Compound, Space group, Functional, Result
SrPdIrO6, P-31c, r2SCAN, avg. on-site spring constant k of Sr 92 N/m; avg. on-site spring constant k of Pd 568 N/m; avg. on-site spring constant k of Ir 707 N/m; avg. on-site spring constant k of O 221 N/m
BaPtAsO6, P312, r2SCAN, avg. on-site spring constant k of Ba 77 N/m; avg. on-site spring constant k of Pt 684 N/m; avg. on-site spring constant k of As 423 N/m; avg. on-site spring constant k of O 225 N/m